First-principles data

OFR2 predicts that AlBNP (Pmm2, no. 25) has a volume per atom of 11.2 Å^3/atom.